interstitial oxygen near the interface between amorphous SiO₂ and amorphous InGaZnO₄ in model 2, in amorphous InGaZnO₄, 1.1 Å from interface 2, coordinated by 2 In and 1 Zn in charge state +2 and by 2 In and 1 Zn in charge state -2; r2SCAN (remark: one site in one model; shallow levels aren't counted; the defect moves or rebonds away from this site); lowest-formation-energy charge state with the Fermi level at the valence band edge of amorphous InGaZnO₄: 1 e; equilibrium charge state at EF = EC in a-InGaZnO₄: -2 e